Computed values

Calculations on LiTlSe2 (#122) with r²SCAN+rVV10 shifted to the HSE06 gap yield a refractive index at 589 nm (across c) of 3.16 and a refractive index at 589 nm (along c) of 3.11.

Calculations on Sb2Te2S (R-3m) with r²SCAN+rVV10 yield a mean electron effective mass of 0.12 m_e.

Calculations on C13H11CdNO7 (#2) with r²SCAN+rVV10 yield a nearest neighbours (H–O) of 0.98 Å, a nearest neighbours (H–C) of 1.08 Å, a nearest neighbours (C–O) of 1.25 Å, a nearest neighbours (C–C) of 1.36 Å, a nearest neighbours (N–C) of 1.36 Å and a nearest neighbours (Cd–O) of 2.23 Å.

Calculations on Ti6CuZn5 (#65) with r2SCAN yield a bulk modulus of 120 GPa.

With r²SCAN+U, we obtain for Cu3ZnW4O16 (P1) a computed band gap of 2.0 eV.

With r²SCAN+rVV10, we obtain for Cd(NH3)2F2 (#12) a mean Bader basin volume (Cd) of 14.8 Å³, a mean Bader basin volume (N) of 15.2 Å³, a mean Bader basin volume (H) of 3.0 Å³ and a mean Bader basin volume (F) of 15.3 Å³.

Calculations on Ce2C2Cl (#15) with r2SCAN yield a field gradient Vzz (C) of -3.04 ×10²¹ V/m², a field gradient's asymmetry (C) of 0.62, a field gradient Vzz (Cl) of -1.37 ×10²¹ V/m², a field gradient's asymmetry (Cl) of 0.13, a quadrupole coupling size (Cl) of 2.70 MHz and a highest NQR line (Cl) of 1.35 MHz.

Calculations on tetragonal Mo2NiB2 with r2SCAN yield a shear modulus of 163 GPa, a Young's modulus of 417 GPa, a Poisson ratio of 0.28, a density of 8.80 g/cm³, a hydrostatic bulk modulus of 312 GPa and a universal anisotropy index of 0.88. As measured, Mo2NiB2 (Immm) has a density of 8.4 g/cm³.